Calculated properties

At the r²SCAN level, LaIrZn3 (Cmcm) shows a 450 nm reflectance of 52 %, a 550 nm reflectance of 56 %, a 633 nm reflectance of 63 % and a 650 nm reflectance of 63 %.
According to r²SCAN, GaZn2Zr (P4/mmm, #123) has a 450 nm reflectance of 51 %, a 550 nm reflectance of 48 %, a 633 nm reflectance of 41 % and a 650 nm reflectance of 41 %.
According to r²SCAN, Dy5Si3C (P63/mcm, #193) has a 450 nm reflectance of 43 %, a 550 nm reflectance of 47 %, a 633 nm reflectance of 42 % and a 650 nm reflectance of 41 %.
At the r²SCAN level, CuLa2 (Cmcm, #63) shows a 450 nm reflectance of 58 %, a 550 nm reflectance of 66 %, a 633 nm reflectance of 68 % and a 650 nm reflectance of 68 %.
At the r²SCAN level, ZnPt3SrB (P6/mmm, #191) shows a 450 nm reflectance of 53 %, a 550 nm reflectance of 53 %, a 633 nm reflectance of 61 % and a 650 nm reflectance of 61 %.
At the r²SCAN level, HfRhIrGa (I-4m2) shows a 450 nm reflectance of 46 %, a 550 nm reflectance of 47 %, a 633 nm reflectance of 51 % and a 650 nm reflectance of 53 %.
At the r²SCAN level, RhPdZnIn (Pmmm) shows a 450 nm reflectance of 49 %, a 550 nm reflectance of 52 %, a 633 nm reflectance of 55 % and a 650 nm reflectance of 56 %.
At the r2SCAN+rVV10 level, SnLa2Se (Cmcm, #63) shows a 450 nm reflectance of 37 %, a 550 nm reflectance of 35 %, a 633 nm reflectance of 39 % and a 650 nm reflectance of 39 %.